Simulation summary

With r²SCAN, we obtain for a neutral native Au interstitial in hexagonal AlAuHf (space group #194) (supercell of 36 atoms) (remark: doubtful: the cell's symmetry or starting geometry may have kept it from a lower structure) a maximum host-atom displacement of 0.614 Å. Calculations on tetragonal GeHfV(001) surface (space group #129) (thickness t = 14.4 Å) with MS0 yield a calculated E_gap of 0.00 eV. With GGA-PBEsol, we obtain for vanadium at the Nb position in tetragonal CuNb2Ni9 (space group #123) (1 in every 8 substituted) a substitution energy E_sub of 0.25 eV. With GGA-PBEsol, we obtain for the (010) surface of Ga2S2Te (space group Cc) (10.4 Å film) a specific surface energy of 0.57 J/m². With MACE-MPA-0 (machine-learned potential), we obtain for tetragonal InMg3Pd2 (space group #123) a VRH shear modulus G of 24.18 GPa, a Hill Young's modulus EH of 63.78 GPa, an elastic constant C11 of 89.78 GPa, an elastic constant C12 of 45.08 GPa, an elastic constant C13 of 51.46 GPa and an elastic constant C33 of 61.26 GPa. Calculations on D022 Ni3W(100) surface (thickness t = 8.9 Å) with optB86b-vdW yield an electron work function of 5.09 eV. Calculations on Ge substituting for P in CsNaPH (space group P3m1) (11.1% Ge) with TM yield a M_tot per cell of 1 μ_B and a maximum spin magnetic moment on a single atom of 0.278 μ_B. With BEEF-vdW, we obtain for Fe at the Mn position in tetragonal Ga2MnZn (space group #123) (1 in every 8 substituted) a density of states N(E) averaged over approximately EF ± 0.4 eV of 0.366 states/eV per atom, a spin polarization around the Fermi energy of 10.53 %, a M_tot per cell of 0.449 μ_B and a maximum spin magnetic moment on a single atom of 2.995 μ_B. With GGA-PBEsol, we obtain for hexagonal AsLa2Pd2Si(11-20) surface (space group #187) (thickness t = 4.3 Å) a specific surface energy of 1.32 J/m². With r²SCAN, we obtain for the (11-20) surface of SrPtZn (space group P63/mmc) (4.3 Å film) a calculated E_gap of 0.00 eV. Calculations on a neutral Ta-site vacancy (next to 4 Mo and 4 Ta) in rhombohedral Mo5Ta3 (space group #160) (supercell of 32 atoms) with SG4 yield a density of states N(E) averaged over approximately EF ± 0.4 eV of 0.667 states/eV per atom. Calculations on Ba4In2O (space group P21/m) with HISS yield a density of states N(E) averaged over approximately EF ± 0.4 eV of 0.603 states/eV per atom. Calculations on a neutral Mn-site vacancy in tetragonal Ga5MnZr (space group #123) (28-atom supercell, referenced to the pure elements) with HSE (remark: doubtful: it includes the strain energy of another functional's geometry) yield a defect formation energy of -0.71 eV. With r²SCAN, we obtain for a neutral Cu-site vacancy in cubic BiCu6O8 (space group #225) (supercell of 30 atoms) an average outward breathing displacement of the defect's nearest neighbours of 0.248 Å and a maximum host-atom displacement of 0.252 Å. With r2SCAN+rVV10, we obtain for the (11-20) surface of RbCoBiCl6 (space group P312) (6.7 Å film) (remark: doubtful: the result may have an error that comes from the set-up or the analysis) a maximum spin magnetic moment on a single atom of 2.557 μ_B. With GGA-PBEsol, we obtain for a neutral O interstitial in tetragonal Hf2InNTi (space group #123) (30-atom supercell, referenced to the pure elements) (remark: doubtful) a defect formation energy of -3.55 eV.